AM05 predicts that Zn<sub>2</sub>Ba<sub>3</sub>P<sub>4</sub> in #12 has a volume per atom of 25 Å³ per atom.

DFT (PBEsol) gives a (010) surface slab of ZnBeTe<sub>2</sub> (t<sub>film</sub> ≈ 8 Å, surface ∥ parent {11-20}_hex, Se replacing the outermost Te) an electron affinity (EA) of 3.3 eV.

DFT (r2SCAN) gives Ag2CuAl2 in R-3m an average DOS within approximately ±0.4 eV of the Fermi level of 0.283 states/eV per atom.

r²SCAN+D3(BJ) predicts that AlTaSe3S in C2/m has a ΔH<sub>f</sub> of -0.9 eV per atom.

LDA (VWN) gives a (001) slab of AlGa<sub>2</sub> in #123 (thickness t = 18.4 Å) an average DOS within approximately ±0.2 eV of the Fermi level of 0.351 states/eV per atom.

DFT (r2SCAN) gives a neutral Cl vacancy in MgMnBi2S4Cl2 in C2/m (30-atom cell) (remark: not the ground state) a theoretical maximum bandgap in the neighbourhood of the Fermi energy of 0.761 eV and a theoretical E<sub>gap</sub> (HOMO-LUMO) of 0.000 eV.

SevenNet-0 (machine-learned potential) gives a (100) slab of FeYF<sub>6</sub> in #12 (thickness t = 10.5 Å) a surface energy γ of 0.8 J/m².

DD-PBE0 predicts that a Ni-on-Fe substitution (Ni<sub>Fe</sub>) in W<sub>2</sub>FeLiO<sub>8</sub> in #15 (on 1 of 4 sublattice sites) (remark: not the ground state; doubtful) has a theoretical maximum bandgap in the neighbourhood of the Fermi energy of 1.787 eV.

OFR2 gives Ag<sub>2</sub>Au<sub>8</sub>Cr in #2 (remark: not the ground state; doubtful: it includes the strain energy of another functional's geometry) a ΔH<sub>f</sub> of 0.0 eV per atom.

MACE-MPA-0 (machine-learned potential) predicts that Ta<sub>3</sub>YN<sub>6</sub> in #11 has a B<sub>0</sub> of 234 GPa.

optB88-vdW predicts that a Pt-on-Si substitution (Pt<sub>Si</sub>) in 3C-SiC in #216 (on 1 of 16 sublattice sites) (remark: doubtful: it includes the strain energy of another functional's geometry) has a substitutional energy of 5.1 eV.

SG4 gives Sn<sub>4</sub>Ti<sub>6</sub>Zr in #166 an average DOS within approximately ±0.4 eV of the Fermi level of 1.066 states/eV per atom.

PET-OMat-S (machine-learned potential) predicts that a Nb-on-Mo substitution (Nb<sub>Mo</sub>) in MoP<sub>2</sub> in #36 (on 1 of 12 sublattice sites) has a substitutional energy of -0.3 eV.

MACE-MPA-0 (machine-learned potential) gives Hf2MoO6 in C2/m a Hill-averaged shear modulus G<sub>H</sub> of 89.10 GPa, a Hill Young's modulus E<sub>H</sub> of 233.3 GPa and a Poisson's ratio (Voigt–Reuss–Hill average) of 0.309.

hybrid DFT (HSE06) predicts that a (111) surface slab of In<sub>3</sub>Yb (t ≈ 8 Å, outermost In atoms replaced with Pb) (remark: doubtful) has an average DOS within approximately ±0.2 eV of the Fermi level of 0.117 states/eV per atom.

N12 gives TlCs<sub>4</sub>Cl<sub>5</sub> in #79 (remark: doubtful) a m<sub>h</sub>* (harmonic average over directions) of 2.770 m₀.

DFT (PBEsol) predicts that Sn7Si5 in Cm has a ΔH<sub>f</sub> of 0.2 eV per atom.

DFT (r2SCAN) predicts that SrHf29Si18 in Cm has an average DOS within approximately ±0.4 eV of the Fermi level of 0.460 states/eV per atom.

HISS gives a (010) slab of Cu<sub>2</sub>LaF<sub>6</sub> in #12 (thickness t = 4.1 Å) (remark: doubtful: the cells may be in different spin or electronic states, so their differences needn't come from the stated change) a largest on-site spin moment of 0.847 μB.

PET-OMat-S (machine-learned potential) predicts that a Sb-on-Ta substitution (Sb<sub>Ta</sub>) (site 1 of 3) in Ta<sub>2</sub>S<sub>3</sub> in #182 (on 1 of 24 sublattice sites) has a substitutional energy of 4.0 eV.

DFT (PBEsol) predicts that a Cd-on-Cu substitution (Cd<sub>Cu</sub>) (next to 3 Ag, 3 Co and 6 Cu) in CuAg<sub>2</sub>Co in #156 (16.7% Cd doping) has an average DOS within approximately ±0.4 eV of the Fermi level of 0.604 states/eV per atom, a spin polarisation near the Fermi level of -49.99 %, a total spin magnetic moment of the cell of 9.854 μB and a largest on-site spin moment of 1.776 μB.

HISS predicts that a (010) slab of Ga<sub>2</sub>In<sub>3</sub>P<sub>2</sub>As<sub>3</sub> in #8 (thickness t = 6.2 Å) has an IP of 5.7 eV.

r²SCAN+D3(BJ) predicts that a 2D slab of InSbSe in #6 (4-layer stack) (remark: doubtful) has an IP of 3.9 eV.

hybrid DFT (HSE06) predicts that neutral interstitial O (O<sub>i</sub>) in Ac<sub>2</sub>PH<sub>2</sub>Br in #164 (periodic cell with 24 atoms) has a theoretical maximum bandgap in the neighbourhood of the Fermi energy of 2.232 eV and a theoretical E<sub>gap</sub> (HOMO-LUMO) of 2.232 eV.

r²SCAN+D3(BJ) predicts that TaHfS₂Se₂ in No. 164 has an a of 3.557 angstrom and a cell length c of 12.15 angstrom.

LAK gives a Cu-on-Cr substitution (Cu<sub>Cr</sub>) in IrCr<sub>2</sub> in #227 (on 1 of 16 sublattice sites) an average DOS within approximately ±0.4 eV of the Fermi level of 0.731 states/eV per atom.

hybrid DFT (HSE06) predicts that a neutral Cu-on-Si antisite in Ag2CuSiS4 in I-4 (32-atom cell) (remark: doubtful: the average over energy may be far from the value at the Fermi level itself, and can even change the other way) has an average DOS within approximately ±0.4 eV of the Fermi level of 0.470 states/eV per atom.

hybrid DFT (HSE06) gives a Mn-on-Co substitution (Mn<sub>Co</sub>) (site 1 of 2) in Co<sub>2</sub>Sr<sub>2</sub>O<sub>5</sub> in #8 (on 1 of 8 sublattice sites) an average DOS within approximately ±0.4 eV of the Fermi level of 0.067 states/eV per atom, a spin polarisation near the Fermi level of 62.38 %, a total spin magnetic moment of the cell of 18 μB and a largest on-site spin moment of 3.089 μB.

MACE-MPA-0 (machine-learned potential) predicts that a Zn-on-Ni substitution (Zn<sub>Ni</sub>) (site 2 of 3) in Ni<sub>3</sub>Pd<sub>3</sub>Fe<sub>2</sub> in #47 (on 1 of 12 sublattice sites) has a substitutional energy of -0.3 eV.

DFT (PBEsol) gives a neutral Mo vacancy defect (Vac<sub>Mo</sub>) (site 3 of 3) in AgPtMo<sub>5</sub>Nb in #25 (32 atoms per supercell, pure elements as reference) a formation energy of 1.9 eV.

MACE-MPA-0 (machine-learned potential) predicts that CrTa<sub>2</sub> in #139 has a B<sub>0</sub> of 245 GPa.

hybrid DFT (HSE06) predicts that a neutral Zr vacancy defect (Vac<sub>Zr</sub>) (8-fold site) in Bi<sub>3</sub>In<sub>3</sub>Zr<sub>10</sub> in #189 (periodic cell with 32 atoms) has an average DOS within approximately ±0.4 eV of the Fermi level of 0.495 states/eV per atom.